Simulation summary

| Formula | Space group | Method | Result |
|---|---|---|---|
| Al2CaMgPt2 | P-3m1, no. 164 | DFT-r2SCAN | density of states at the Fermi level 0.41 per eV per atom |
| C11H11NO4 | P2_1, no. 4 | r²SCAN+rVV10 | average QTAIM charge of C 0.40 e; average QTAIM charge of H 0.16 e; average QTAIM charge of O -1.21 e; average QTAIM charge of N -1.30 e |
| Co2PdPt3 | P-3m1 | DFT-r2SCAN | volume per atom 14.1 A^3/atom |
| Sb2O(SO4)2 | P41212 | DFT-r2SCAN | electric field gradient (EFG) Vzz at antimony nuclei -48.7 ×10²¹ V/m²; EFG asymmetry parameter η at the Sb site 0.09; absolute value of eQV_zz/h at the antimony nucleus 639 MHz; highest-frequency Sb NQR line 191 MHz; electric field gradient (EFG) Vzz at sulfur nuclei 2.36 ×10²¹ V/m²; EFG asymmetry parameter η at the S site 0.59 |
| ZnTiF6·6H2O | R-3, no. 148 | r²SCAN+rVV10 | E_form -1.78 eV atom⁻¹ |
| Ba2NbOS3 | Immm | DFT-r2SCAN | d ln M/d ln V 2.98; bulk modulus 72.2 GPa |
| CaF6Rb3 | P-1, no. 2 | DFT-r2SCAN | E_form -2.98 eV atom⁻¹ |
| C18H10CuN4O4 | P-1, no. 2 | r²SCAN+rVV10 | net magnetic moment μ 0.00 μB per atom |